First-principles data

the magnesium vanadium selenide MgV<sub>2</sub>Se<sub>4</sub> (C2/m, No. 12) was studied in DFT-PBEsol (remark: without LO-TO splitting), where its highest zone-center phonon equals 363 cm⁻¹.
Within AM05, α-Ti (remark: without LO-TO splitting) is found to have a highest zone-center phonon of 195 cm⁻¹.
Within CHGNet 0.3.0 (machine-learned potential), the cadmium zinc sulfide Cd<sub>2</sub>ZnS<sub>3</sub> (P3m1, No. 156) (remark: without LO-TO splitting) is found to have a highest zone-center phonon of 281 cm⁻¹.
Within PET-MAD-S 1.6 (machine-learned potential), the Ta-Rh compound TaRh (P2/m, No. 10) (remark: without LO-TO splitting) is found to have a highest zone-center phonon of 193 cm⁻¹.
Within DFT (LDA), the scandium cobalt iron germanide ScCoFeGe<sub>2</sub> (I-4m2, No. 119) (biaxial ε<sub>∥</sub> = -1.5%, (001) plane) (remark: without LO-TO splitting) is found to have a highest zone-center phonon of 359 cm⁻¹.
the beryllium sulfide BeS (P4<sub>2</sub>/mnm, No. 136) was studied in DFT-r2SCAN (remark: without LO-TO splitting), where its highest zone-center phonon equals 616 cm⁻¹.
half-Heusler NbFeBi was studied in PET-OMat-S+D3(BJ) (machine-learned potential) (remark: without LO-TO splitting), where its highest zone-center phonon equals 258 cm⁻¹.
S1 Se1 Sn2 Te2 (C2, No. 5) was studied in DFT-PBEsol (remark: without LO-TO splitting), where its highest zone-center phonon equals 303 cm⁻¹.
Within SG4, the Zr-Ag-Ga compound ZrAgGa<sub>2</sub> (P4/mmm, No. 123) (1.5 GPa) (remark: without LO-TO splitting) is found to have a highest zone-center phonon of 233 cm⁻¹.
CsAgHfF6 (P312) was studied in HSE12 (remark: without LO-TO splitting), where its highest zone-center phonon equals 582 cm⁻¹.
B5P3Sb2 (R3m) was studied in DFT-PBEsol (remark: without LO-TO splitting), where its highest zone-center phonon equals 787 cm⁻¹.
Br5 I1 Rb2 Zr1 (I4mm, No. 107) was studied in DFT-HSE06 (remark: without LO-TO splitting), where its highest zone-center phonon equals 229 cm⁻¹.